Simulation summary

Compound  Space group  Theory  Calculated smallest valence-to-conduction band separation at the same k-point [eV]
α-Li3BN2  -  r2SCAN+rVV10  4.55
tetragonal MgAl2Se4  I-4, #82  HSE06  3.78